Computed values

vdW-DF3-opt1 predicts that Cs2HfCl4Br2 [#12] ((100) biaxial strain, ε∥ = +3%, ε⊥ = 0) has a theoretical band gap of 3.6 eV.
r2SCAN predicts that Be2ZnCdTe4 [#7] (remark: without LO-TO splitting) has a highest zone-center phonon of 453 cm-1.
OFR2 gives La3P2S [Immm] a density of states within about 0.2 eV of the Fermi level of 0.291 states/eV per atom.
r2SCAN gives Na3HgF6 [R3] (at 16 GPa) a lattice constant a of 5.644 Å, a lattice constant c of 12.09 Å, a density of 5.730 g/cm³, a mean distance to the nearest neighbour of 2.084 Å, a shortest distance from F to its first shell of neighbours of 2.077 Å and a longest distance from F to its first shell of neighbours of 2.226 Å.
PBEsol gives BaCaPH [#186] (remark: without LO-TO splitting) a highest zone-center phonon of 805 cm-1.
HSE06 gives In4AlP3Sb2 [#44] (pressure: 8 GPa) (remark: without LO-TO splitting) a highest zone-center phonon of 435 cm-1.
BEEF-vdW gives MgScRuCu [#216] a density of states within about 0.2 eV of the Fermi level of 0.337 states/eV per atom and a mean Fermi velocity of 4.009 10⁵ m/s.
rVV10 gives Ge3S2Se4 [P-3m1] a lowest optical phonon at the zone centre (negative if imaginary) of 19.64 cm⁻¹.